DFT results

## LaNiAs2 [I-4m2]
r2SCAN results
volumetric mass density: 7.03 g/cm^3
formation energy with respect to competing phases: 41 meV/atom
cohesive energy: 4.60 eV per atom
Fermi-level density of states: 0.41 per eV per atom

## Ti5Nb [Cm]
r2SCAN results
volumetric mass density: 5.27 g/cm^3
formation energy with respect to competing phases: 50 meV/atom
cohesive energy: 4.93 eV per atom
Fermi-level density of states: 1.00 per eV per atom

## ZrNiIr [Imma]
PBEsol results
volumetric mass density: 12.65 g/cm^3
formation energy with respect to competing phases: 35 meV/atom
Fermi-level density of states: 1.11 per eV per atom

## MgPd [P4/mmm]
r2SCAN results
volumetric mass density: 6.93 g/cm^3
cohesive energy: 3.62 eV per atom
Fermi-level density of states: 0.322 per eV per atom